Fm-3m CsF(100) on Fddd SrN6(011), fit 2 | r²SCAN+rVV10 | ideal work of separation: 0.301 J m⁻² | minimum distance across the interface d_min: 2.33 Å | interface dipole: -1.07 eV
monoclinic Al6Ni6Ta5Hf [Cm] | DFT (r2SCAN) | shear modulus: 122 GPa | Young's modulus E: 303 GPa
tetragonal Ba2Nb5O9(001)/zinc-blende BeTe(110) | r²SCAN+rVV10 (remark: this method failed a lab check: work of separation) | ideal work of separation: 0.543 J m⁻²
P6222 TaGe2(10-11) on P63mc AlN(11-20) | r²SCAN+rVV10 (remark: this method failed a lab check: work of separation) | ideal work of separation: 1.92 J m⁻²
tetragonal Be2GeO4 [I-42d] | DFT-PBEsol | incompressibility: 176 GPa
cubic InSb(100) on top of cubic PbTe(100) | r²SCAN+rVV10 with HSE06 band edges | valence band offset ΔEv (positive if lower in the substrate): 0.503 eV | conduction band offset ΔEc (positive if lower in the substrate): 0.334 eV
tetragonal LaOCl(001) on top of cubic Ge(110), coincidence cell 2 | r²SCAN+rVV10 with HSE06 band edges | valence band offset ΔEv (positive if lower in the substrate): -3.26 eV | conduction band offset ΔEc (positive if lower in the substrate): 1.67 eV
Ca5Ge3/SiGe(110) interface | DFT (r2SCAN) | interface energy: 0.344 J m⁻²
cubic KZnF3(100) on top of rock-salt MgO(100) | r²SCAN+rVV10 with HSE06 band edges | valence band offset ΔEv (positive if lower in the substrate): -1.81 eV | conduction band offset ΔEc (positive if lower in the substrate): -2.13 eV
cubic ZnSe(110)/rhombohedral BaTiO3(11-20), coincidence cell 2 | r²SCAN+rVV10 | ideal work of separation: 0.753 J m⁻² | minimum distance across the interface d_min: 1.95 Å | interface dipole: 1.01 eV
P63/mmc Ti(0001) on Fddd Ag2SO4(001) | r²SCAN+rVV10 | minimum distance across the interface d_min: 2.16 Å | interface dipole: 0.182 eV
hexagonal Ta2AlC(0001)/cubic BAs(110) | r²SCAN+rVV10 with HSE06 band edges (remark: this method failed a lab check: a barrier's change between two metals on one substrate) | n-type Schottky barrier: 1.12 eV | p-type Schottky barrier: 0.632 eV
Cr3Ge/SiGe(110) interface | r²SCAN with HSE06 band edges | n-type Schottky barrier: 0.690 eV | p-type Schottky barrier: 0.345 eV
R-3m Y2C(0001) on I4/mmm Mn2Au(110), fit 2 | r²SCAN+rVV10 | ideal work of separation: 2.86 J m⁻² | minimum distance across the interface d_min: 2.88 Å | contact potential difference Φ(film) − Φ(substrate): -0.691 eV
hexagonal LaBr3(10-10)/hexagonal PrBr3(10-10) | r²SCAN+rVV10 | ideal work of separation: 0.438 J m⁻² | minimum distance across the interface d_min: 3.17 Å | interface dipole: -0.0681 eV
monoclinic ScAl3N4(010) [wurtzite (11-20)] on top of monoclinic NiPS3(001) | r²SCAN+rVV10 with HSE06 band edges | valence band offset ΔEv (positive if lower in the substrate): 0.611 eV | conduction band offset ΔEc (positive if lower in the substrate): 2.66 eV